Formula  Space group  Case  Theory  Remark  Substitution energy [eV]
Co3Si  P63/mmc  Ga at the Si position (GaSi), site fraction 1/6  r2SCAN-L  doubtful: the cells may be in different spin or electronic states, so their differences needn't come from the stated change  0.42
Zn2Mo3O8  P63mc  Sn at the Zn position (SnZn) (4-fold site), site fraction 1/4  SCAN+rVV10  doubtful: it includes the strain energy of another functional's geometry  2.65
ordered WS1.75Te0.25  Pm  I at the S position (IS) (site 6 of 7), site fraction 1/28  r2SCAN+D3(BJ)  -  2.67
Chevrel-phase Mo6BiSe8  -  W at the Mo position (WMo), site fraction 1/12  r2SCAN+rVV10  -  0.57
rock salt PuBi  -  La at the Pu position (LaPu), site fraction 1/16  DFT (LDA)  doubtful: it includes the strain energy of another functional's geometry  -1.34
PtSi2  Pnnm  Ir at the Pt position (IrPt), site fraction 1/8  OFR2  doubtful: it includes the strain energy of another functional's geometry  0.02
ordered Sn0.25Ge0.75O2  P2/m  Cl at the O position (ClO) (site 3 of 4), site fraction 1/32  MACE-MPA-0+D3(BJ) (machine-learned potential)  -  3.23
WCr2  Fd-3m  Ni at the Cr position (NiCr), site fraction 1/16  hybrid DFT (HSE06)  doubtful: it includes the strain energy of another functional's geometry  -0.99
Sc5InAl2  I4/mcm  Ti at the Sc position (TiSc) (6-fold site), site fraction 1/20  DFT (PBEsol)  -  0.53
AsS2  P21  Ge substituting for S (site 1 of 8), 1 in 16  DFT (LDA)  doubtful: it includes the strain energy of another functional's geometry  1.67
cubic perovskite SrTiO3  -  Si at the Ti position (SiTi), site fraction 1/8  PET-OMAD-S+D3(BJ) (machine-learned potential)  -  1.24
Ti3Ga2O  P4132  Hg at the Ga position (HgGa), site fraction 1/8  OFR2  doubtful: it includes the strain energy of another functional's geometry  1.14